[RPBE at r2SCAN's lattice] ZnO, zinc-site copper next to zinc-site sodium, charge 0, Cs symmetry, atom: the defect's Na, with 4 O as neighbours: Einstein wavenumber ν̃_E in the stiffest direction with the remaining atoms held fixed = 295 cm-1